Simulation summary

## ilmenite-type zinc metatitanate [R$\bar{3}$, rhombohedral]
hybrid DFT (HSE06) results
energy of formation: -2.54 eV per atom
experiment: formation enthalpy = -309.1 kcal/mol, or -2.681 eV/atom (298 K)